DFT results

crystal & case & method & remark & zero-point energy correction to the forward activation energy, with hydrogen [eV] & ZPE correction to E$_{a}$,fwd with D in place of H [eV] & change in reverse barrier height due to zero-point energy, H case [eV] & ΔZPE‡_rev (D) [eV] & zero-point energy correction to the reaction energy, with hydrogen [eV] & ΔE$_{ZPE}$ (reaction, D) [eV] \\
\hline
a Si dangling bond (backed by three O) near the interface of SiO2 on Si(110) & 4.3 Å into the amorphous SiO2 from interface 2, total charge 0, reaction: Si-H + H2O → Si-OH + H2 & r2SCAN meta-GGA & one path at one site in one model; may include a change elsewhere in the stack; the reactants have a lower arrangement; only H's modes are counted; not checked against measurements & -0.169 & -0.120 & 0.035 & 0.025 & -0.204 & -0.144 \\
a Ga dangling bond (backed by three N) near the interface of SiO2 on the polar faces of GaN & 0.7 Å into the GaN from interface 1, the Ga face, (0001), of GaN against SiO2, total charge 0, reaction: among the atoms of Ga• + H2S, a step that breaks Ga-O, Ga-O and S-H and forms Ga-H and Ga-S & r2SCAN meta-GGA & one path at one site in one model; a more direct path may be much lower; the top is that of the reactants' approach, before the bond breaks; only H's modes are counted, with one too many at the saddle; not checked against measurements & -0.005 & -0.003 & 0.034 & 0.024 & -0.039 & -0.028 \\